Simulation summary

With OFR2, we obtain for tetragonal CuCd2GaTe4 (I-4) a calculated band gap of 0.6 eV.

With HSE12s+SOC, we obtain for orthorhombic TaTiC2 (Pmmn) a calculated band gap of 0.0 eV.

Calculations on tetragonal Zr3In2Al (P4/mmm) with HSE06 yield a calculated band gap of 0.0 eV.

Calculations on rhombohedral Na2ScO6Br (R-3) (at the lattice parameters of Na2ScO6I) with SOGGA yield a calculated band gap of 0.5 eV.